We ran DD-PBE0 on HSE06 geometries on a vanadium-on-Zr substitution in m-zirconia (charge -1, spin 1, about C1 symmetry, nucleus: Zr with 7 O at 2.08 to 2.27 Å, 3.42 Å from the atom with the most spin) (remark: hardly checked against measurements for such a metal; the isotropic part is numerically unsure by about 3 MHz; the isotropic part lacks core polarization) and found that its isotropic ⁹¹Zr hyperfine coupling a is -2.34 MHz.